First-principles data

ScNiPt₄Ga₂ in P4/mmm
functional: r2SCAN
cell volume per atom: 14.7 Å^3/atom

C₃H₆Cl₉N₇OP₆ in P-1
functional: r2SCAN+rVV10
average partial charge on carbon by Bader partitioning: 0.23 e
average partial charge on hydrogen by Bader partitioning: 0.06 e
average partial charge on phosphorus by Bader partitioning: 3.42 e
average partial charge on oxygen by Bader partitioning: -1.38 e
average partial charge on nitrogen by Bader partitioning: -2.10 e
average partial charge on chlorine by Bader partitioning: -0.62 e

Ca₂NiIrSn₂ in Ibam
functional: r2SCAN
N(EF): 0.62 per eV per atom

Sr₄CaMg₅ in P4/mmm
functional: r2SCAN
spectral position of the reflectivity minimum: 690 nm
R_min at the reflectivity dip: 53 %

Ru₂FeSi in P4/mmm
functional: r2SCAN
remark: metallic, and in good metals electrons carry most of the heat
bulk-to-shear modulus ratio: 1.86
longitudinal sound velocity: 6.96 km/s
transverse sound velocity: 3.89 km/s
average elastic wave velocity vm: 4.33 km/s
Debye temperature θD: 554 K
lower limit of lattice thermal conductivity: 1.5 W/m-K

K₇BaLu₂B₁₅O₃₀ in R32
functional: HSE06
calculated E_gap: 6.16 eV

Cr₄O₂SeS in Pm
functional: r2SCAN shifted to the HSE06 gap
n(0): 2.97
clamped-ion dielectric permittivity ε(∞): 8.83
RI at 589 nm: 3.84
long-wavelength refractive-index anisotropy: 0.199
double refraction for 589 nm light: 1.011
direct absorption edge (α = 1 μm⁻¹): 2.10 eV

Ni₅Ge₂ in P6₃cm
functional: r2SCAN
average partial charge on nickel by Bader partitioning: -0.05 e
average partial charge on germanium by Bader partitioning: 0.13 e

FrRb₂Au₃Sb₂ in R-3m
functional: r2SCAN+rVV10
number of electrons in occupied 4p states per Rb atom: 6.0
centre of gravity of the occupied Rb 4p states with respect to the top of the valence band: -11.84 eV
number of electrons in occupied 5d states per Au atom: 9.8
centre of gravity of the occupied Au 5d states with respect to the top of the valence band: -3.51 eV
number of electrons in occupied 5s states per Sb atom: 1.7
centre of gravity of the occupied Sb 5s states with respect to the top of the valence band: -8.60 eV

SrPd₂As₂ in I4/mmm
functional: r2SCAN
ε′(633 nm): -3.2
imaginary part of the dielectric constant at a wavelength of 633 nm: 10

SrLa₅Te₆ in C2/m
functional: r2SCAN+rVV10
average partial charge on strontium by Bader partitioning: 1.40 e
average partial charge on lanthanum by Bader partitioning: 1.51 e
average partial charge on tellurium by Bader partitioning: -1.49 e

PuCoGa in P-62m
functional: r2SCAN
ρλ product along the least favorable axis: 27.1 ×10⁻¹⁶ Ω m²
transport spin polarization Pt: -58 %

C₄H₆O₆ in P2₁
functional: r2SCAN+rVV10
energy spacing of the two uppermost valence bands: 0.15 eV

RbNaIrBr₆ in P312
functional: r2SCAN+rVV10
electron DOS effective mass: 4.6 m₀
NC (300 K): 2.5e+20 cm^-3
energy difference from the first conduction band to the next with the same spin: 1.99 eV
hole effective mass: 5.4 m₀
mh* (DOS): 6.5 m₀
NV (300 K): 4.2e+20 cm^-3

Zr₄Pt in I4/m
functional: r2SCAN
imaginary dielectric function ε2 (interband only) at 0.5 eV: 95
imaginary dielectric function ε2 (interband only) at 0.75 eV: 72
imaginary dielectric function ε2 (interband only) at 1 eV: 49
imaginary dielectric function ε2 (interband only) at 1.25 eV: 35
imaginary dielectric function ε2 (interband only) at 1.5 eV: 33
imaginary dielectric function ε2 (interband only) at 2 eV: 20

CaPb2SnS4 in P2/m
functional: r2SCAN+rVV10
cell volume per atom: 25.0 Å^3/atom